Formula  Space group  System  Theory  Calculated electronic band gap [eV]
cubic Nb2SrBaO6  Fm-3m, no. 225  -  DFT (PBEsol)  0.0
Sc3InAlN5  Imm2  (010) surface, 9.0 Å film  vdW-DF  1.0
orthorhombic Ge2N2O  Cmc21, no. 36  -  DFT (PBEsol)  2.8
tetragonal bismuth oxyselenide  I4/mmm, no. 139  (101) surface plane, 7.4 Å film  HSE06@PBE  2.5
monoclinic Ag10P2S8ICl3  Cm, no. 8  -  DFT (PBE)  1.3
Ga2Ge2O7  C2/c  (001) surface, 9.3 Å film  HSE06@PBE  4.5
orthorhombic SnGeO4  Cmmm, no. 65  -  BLYP  0.7
alpha-copper(II) metavanadate  -  (100) surface plane, 6.7 Å film  vdW-DF-C09  0.0
monoclinic Ga2AlIn3Sb6  C2, no. 5  -  DFT (PBEsol)  0.0
monoclinic SnCdGe2O7  C2, no. 5  -  GW (G0W0 from PBE)  3.2
orthorhombic Pb2RbCsCl3IBr2  Pmm2, no. 25  -  PBE0  3.1
cubic WNiPbSrO6  F-43m, no. 216  -  HSE06 hybrid DFT  3.9